Computed values

## reduced-density amorphous InGaZnO₄ (ρ = 5.53 g cm⁻³), Zn atom (bonded to 5 O; 3.61 Å from the defect) at interstitial H (charge +1; as a hydroxyl; nearest metals Zn at 2.4 Å, In at 2.6 Å, In at 2.7 Å, Ga at 2.9 Å and In at 3.4 Å)
DFT (r2SCAN) results
remark: not checked against measurements; a learned potential made the glass; includes a lasting rearrangement of the glass; without the cell's charged background, about 0.2 eV higher per unit of positive charge; with the core hole its sign may differ
Zn 1s binding energy shift without final-state effects, relative to the Zn average in the defect-free film: -0.19 eV
initial-state Zn 1s core-level binding energy shift relative to the same atom in the defect-free structure: -0.03 eV